Within DD-r2SCANH, CuAg3Si2Se6 in P1 is found to have a computed smallest direct gap of 1.909 eV. Within r2SCAN meta-GGA, ordered In0.25Al0.25Ga0.5P0.75As0.25 in No. 6 is found to have a computed smallest direct gap of 1.493 eV. Within LC-ωPBE, HfZr2GeO8 in No. 35 (at the lattice parameters of HfTi2GeO8) is found to have a computed smallest direct gap of 10.21 eV. Within DD-r2SCANH, SrGeO2 in No. 59 is found to have a computed smallest direct gap of 3.971 eV. Within HSE06 hybrid DFT, MgZnTe2 in R3m (-0.75% biaxial strain in the (0001) plane) is found to have a computed smallest direct gap of 2.325 eV. Within HSE06 hybrid DFT, CaCd2Zn2Te5 in No. 160 ([0001] axis strained uniaxially by +0.75%) is found to have a computed smallest direct gap of 1.552 eV, an energy relative to the unstrained cell of 0.351 meV/atom and a uniaxial stress, positive in tension of 0.439 GPa. ordered Si0.5Ge0.5 in No. 51 was studied in HSE06 hybrid DFT, where its computed smallest direct gap equals 1.136 eV. Ba6ZrSe5O3 in No. 42 was studied in DFT (PBEsol), where its computed smallest direct gap equals 1.913 eV.